Formula & Symmetry & System & Method & Difference between the highest and lowest coefficients of linear thermal expansion along the lattice axes over 300–1200 K, from molecular dynamics with a universal machine-learning interatomic potential [10⁻⁶/K] \\
\hline
Al$_{2}$Cu$_{2}$P$_{7}$Si$_{3}$ & C2, No. 5 & temperature: 1200 & PET-MAD & 2.3 \\